Computed values

- VC (space group Fm-3m, No. 225), Oᵢ defect, ground-state site, kick-out geometry with O on the C site, O neighbors: 6 V and 1 C, matrix C shifted off-lattice: DFT-r2SCAN (remark: run without spin, though r2SCAN would give the crystal moments) smallest ħω of the three localized O modes in a rigid host lattice 39 meV, O vibrational energy ħω (middle of three modes, frozen host lattice) 39 meV, highest O vibrational frequency ħω in the rigid-lattice approximation 50 meV
- Ti2AlN (space group P63/mmc), O trapped at a vacancy of Al, O next to 3 Ti: DFT-r2SCAN smallest ħω of the three localized O modes in a rigid host lattice 50 meV, O vibrational energy ħω (middle of three modes, frozen host lattice) 50 meV, highest O vibrational frequency ħω in the rigid-lattice approximation 59 meV
- MoSi₂ (space group I4/mmm, No. 139), interstitial O diffusion, highest saddle point for diffusion in the (001) plane, O coordinated by 2 Si and 1 Mo: DFT-r2SCAN ħω of O (softer of two modes perpendicular to the path, fixed host) 62 meV, energy ħω of the higher of the two O modes transverse to the diffusion path (frozen lattice) 79 meV